Simulation summary

crystal, symmetry, method, remark, result
Tl2NaInF6, I4/m, r2SCAN, -, shear modulus (Hill average) 15.12 GPa; Young's modulus (Hill average) 41.05 GPa; elastic constant C11 75.37 GPa; elastic constant C12 38.36 GPa; elastic constant C13 31.51 GPa
GaZnTiCa, "F4̄3m, No. 216", MACE-MPA-0 (machine-learned potential), -, shear modulus (Hill average) 13.01 GPa; Young's modulus (Hill average) 36.21 GPa; elastic constant C11 79.86 GPa; elastic constant C12 43.86 GPa; elastic constant C44 10.44 GPa; Poisson's ratio (Hill average) 0.392
GaInIr₂Ca₄N₂, "I4/mmm, No. 139", MACE-MPA-0 (machine-learned potential), -, shear modulus (Hill average) 31.61 GPa; Young's modulus (Hill average) 81.03 GPa; highest zone-centre vibration of the computed cell 697.2 cm⁻¹; Poisson's ratio (Hill average) 0.282
RuCrTa₂, "P4/mmm, No. 123", SevenNet-0 (machine-learned potential), -, shear modulus (Hill average) 50.33 GPa; Young's modulus (Hill average) 141.7 GPa; elastic constant C11 326.3 GPa; elastic constant C12 221.7 GPa; elastic constant C13 223.4 GPa; elastic constant C33 320.3 GPa
HgNaSb, "P4/nmm, No. 129", PET-OMat-S (machine-learned potential), -, shear modulus (Hill average) 6.45 GPa; Young's modulus (Hill average) 17.70 GPa; elastic constant C11 30.83 GPa; elastic constant C12 16.21 GPa; elastic constant C13 19.15 GPa; elastic constant C33 38.15 GPa
ordered BeTe₀.₅Se₀.₅, "Cmmm, No. 65", PET-MAD-S 1.6 (machine-learned potential), -, shear modulus (Hill average) 33.21 GPa; Young's modulus (Hill average) 83.94 GPa; highest zone-centre vibration of the computed cell 536.0 cm⁻¹; energy of mixing from BeSe and BeTe in the P42/mnm structure 20.97 meV/atom; Poisson's ratio (Hill average) 0.264; longitudinal speed of sound in a polycrystal 4.802 km/s
Ti₂BiLiO₆, "Pmm2, No. 25", PBEsol, -, shear modulus (Hill average) 33.08 GPa; Young's modulus (Hill average) 84.13 GPa; Poisson's ratio (Hill average) 0.272; longitudinal speed of sound in a polycrystal 4.496 km/s; transverse speed of sound in a polycrystal 2.517 km/s
Cd2Zn4TeSSe4, P1, Stillinger-Weber (force field), -, shear modulus (Hill average) 32.04 GPa; Young's modulus (Hill average) 82.81 GPa; highest zone-centre vibration of the computed cell 413.2 cm⁻¹; energy of mixing from CdZn2SSe2 and CdZn2TeSe2 in the Cm structure 7.539 meV/atom; Poisson's ratio (Hill average) 0.292; longitudinal speed of sound in a polycrystal 4.510 km/s
CdNa₂Br₄, "Cmmm, No. 65", PBEsol, -, shear modulus (Hill average) 9.05 GPa; Young's modulus (Hill average) 22.69 GPa; Poisson's ratio (Hill average) 0.254; longitudinal speed of sound in a polycrystal 2.646 km/s; transverse speed of sound in a polycrystal 1.520 km/s
ordered In₀.₂₅Ga₀.₇₅Sb, "R3m, No. 160", PBEsol, -, shear modulus (Hill average) 25.88 GPa; Young's modulus (Hill average) 65.91 GPa; elastic constant C11 85.06 GPa; elastic constant C12 31.32 GPa; elastic constant C13 27.21 GPa; elastic constant C33 94.24 GPa
Zn₂Au₂Cs₂Te₃Se, "Cm, No. 8", PET-MAD-S 1.6 (machine-learned potential), -, shear modulus (Hill average) 7.02 GPa; Young's modulus (Hill average) 18.70 GPa; highest zone-centre vibration of the computed cell 207.2 cm⁻¹; energy of mixing from CsAuZnSe2 and CsAuZnTe2 in the Cmme structure 4.136 meV/atom; Poisson's ratio (Hill average) 0.332; longitudinal speed of sound in a polycrystal 2.118 km/s
MoCaB₄, "P6/mmm, No. 191", SevenNet-0 (machine-learned potential), -, shear modulus (Hill average) 88.42 GPa; Young's modulus (Hill average) 222.7 GPa; elastic constant C11 276.3 GPa; elastic constant C12 108.2 GPa; elastic constant C13 88.37 GPa; elastic constant C33 265.9 GPa
SnCaRb₂O₄, "P2/m, No. 10", MACE-MPA-0+D3(BJ) (machine-learned potential), -, shear modulus (Hill average) 46.01 GPa; Young's modulus (Hill average) 115.3 GPa; highest zone-centre vibration of the computed cell 506.1 cm⁻¹; Poisson's ratio (Hill average) 0.253; longitudinal speed of sound in a polycrystal 5.242 km/s; transverse speed of sound in a polycrystal 3.014 km/s
Al₃RuMn₂, "P4/mmm, No. 123", HSE06, doubtful, shear modulus (Hill average) 86.80 GPa; Young's modulus (Hill average) 207.9 GPa; elastic constant C11 212.6 GPa; elastic constant C12 84.67 GPa; elastic constant C13 79.96 GPa; elastic constant C33 140.7 GPa
Al₇P₅Sb₂, "R3m, No. 160", PET-OMat-S (machine-learned potential), -, shear modulus (Hill average) 37.50 GPa; Young's modulus (Hill average) 95.02 GPa; elastic constant C11 117.9 GPa; elastic constant C12 41.28 GPa; elastic constant C13 37.52 GPa; elastic constant C33 144.7 GPa
Sc₂BiLaO₆, "R3, No. 146", SevenNet-l3i5 (machine-learned potential), -, shear modulus (Hill average) 58.08 GPa; Young's modulus (Hill average) 148.9 GPa; elastic constant C11 231.8 GPa; elastic constant C12 111.3 GPa; elastic constant C13 65.27 GPa; elastic constant C33 135.8 GPa